Simulation summary

Compound & Case & Functional & Remark & Result \\
\hline
gaseous SbMe2(tBu) & name: (tert-butyl)dimethylantimony & binary-encounter-Bethe (BEB) theory on G0W0 levels//ωB97X-D3(BJ) & this method missed its lab check & peak electron-impact total ionization cross section (TICS) 23.7 Å² \\
gaseous MgEt(OH) & name: ethyl(hydroxo)magnesium & binary-encounter-Bethe (BEB) theory on Hartree-Fock orbitals with an ωB97M-V threshold & this method missed its lab check & peak electron-impact total ionization cross section (TICS) 10.4 Å² \\
gaseous Rh(allyl)3 & name: tris(allyl)rhodium & binary-encounter-Bethe (BEB) theory on G0W0 levels//ωB97X-D3(BJ) & not checked against measurements & peak electron-impact total ionization cross section (TICS) 33.0 Å²; electron energy at which the ionization cross section peaks 70 eV \\
gaseous Si(NMe2)3 & name: tris(dimethylamido)silicon & binary-encounter-Bethe (BEB) theory on Hartree-Fock orbitals with an ωB97M-V threshold & this method missed its lab check & peak electron-impact total ionization cross section (TICS) 26.3 Å² \\
gaseous Ru(MeCp)(NH2) & name: amido(methylcyclopentadienyl)ruthenium & binary-encounter-Bethe (BEB) theory on G0W0 levels//ωB97X-D3(BJ) & not checked against measurements & peak electron-impact total ionization cross section (TICS) 26.2 Å²; electron energy at which the ionization cross section peaks 70 eV \\
gaseous CF3I & name: trifluoroiodomethane & binary-encounter-Bethe (BEB) theory on G0W0 levels//ωB97X-D3(BJ) & this method missed its lab check & peak electron-impact total ionization cross section (TICS) 9.51 Å² \\